Crystal, Space group, Case, Theory, Remark, Calculated band gap [eV], lab value
ZnFe2S4, "Pc, monoclinic", -, HSE06 hybrid DFT, -, 2.28, -
BePdW2O8, "P4_2/m, tetragonal", -, HSE06 hybrid DFT, -, 3.66, -
Rb6As2TeSe3S4, "P-1, triclinic", -, HSE06 hybrid DFT, -, 2.47, -
NaCaGd2Y3O5Br2Cl4, "Cm, monoclinic", -, HSE06 hybrid DFT, -, 1.34, -
Mn2(CN2)S2, "C2/m, monoclinic", -, HSE06 hybrid DFT, -, 1.33, -
C28H26O4N8S14, P-1, -, HSE06+D3, -, 2.00, -
Hf2Si, "Fddd, orthorhombic", -, HSE06 hybrid DFT, -, 0.00, -
Pb3CdZn2O6(OH)6, "Pnc2, orthorhombic", -, HSE06 hybrid DFT, -, 1.57, -
BrF5, "P2_1/c, monoclinic", -, HSE06 hybrid DFT, -, 5.37, -
ScInHfS5, "C2/c, monoclinic", -, r2SCAN+rVV10, -, 1.22, -
PbF, R-3m, -, HSE06 hybrid DFT, -, 0.00, -
NbTeF2, "P6/mmm, hexagonal", -, r2SCAN+rVV10, -, 0.28, -
Fe3RhO6, "R3, rhombohedral", -, r2SCAN+U, -, 1.24, -
LaCuSiTeS3, "P-1, triclinic", no spin, r2SCAN+rVV10, -, 0.00, -
Li4IrO4, "P2/c, monoclinic", -, HSE06 hybrid DFT, -, 1.31, -
K14(Se3)(PO4)4, "P1, triclinic", -, HSE06 hybrid DFT, -, 2.01, -
Ca3ZrO5, "Pnma, orthorhombic", -, r2SCAN meta-GGA, -, 4.47, -
ZnMoO3, "C2/c, monoclinic", -, r2SCAN+U, -, 0.44, -
Li4Hf2TiS6, P21/m, -, r2SCAN meta-GGA, -, 0.00, -
BeGeO3, R-3c, -, DD-r2SCANH with spin-orbit coupling, -, 6.52, -
MgCoSb6, "P-3m1, trigonal", -, r2SCAN+rVV10, -, 0.00, -
HgCd3Te4, "I-42m, tetragonal", -, G0W0 with spin-orbit coupling, -, 1.01, "Cd0.75Hg0.25Te (alloy, F-43m): optical gap = 1.03 eV (film, electrodeposited, annealed at 300 C, optical absorption)"
NiPd2Ag, "P4/mmm, tetragonal", -, r2SCAN meta-GGA, -, 0.00, -
Ba5TeS4, "R-3m, rhombohedral", -, HSE06 hybrid DFT, -, 1.99, -
ZnMn4O5, I-4, -, HSE06 hybrid DFT, -, 1.80, -
In3WN5, P21, -, r2SCAN meta-GGA, -, 1.54, -
W7Ge3, P4/mmm, -, r2SCAN meta-GGA, -, 0.00, -
perovskite SrHfS3, Pnma, start: r²SCAN, GW (G0W0 from r2SCAN), -, 1.92, -
Sn3GeTe4, "R-3m, rhombohedral", -, r2SCAN+rVV10, -, 0.00, -
Cu2Zr2O5, "P-1, triclinic", -, r2SCAN meta-GGA, -, 2.49, -
AgScIr2O6, "Pnma, orthorhombic", -, r2SCAN meta-GGA, without spin-orbit coupling, 0.11, -
K2TbNb5O15, "P4/mbm, tetragonal", -, GW (G0W0 from r2SCAN), 4f levels left out, 3.52, -